crystal	space group	case	method	DOS within ~0.4 eV of EF [states/eV per atom]
GeSi3C3Sn	P3m1	-	DFT-PBE	0.137
NbTi3ZrN5	I4mm	S atom occupying a N lattice site (next to 1 Nb and 5 Ti), 20% S doping	rev-vdW-DF2	0.420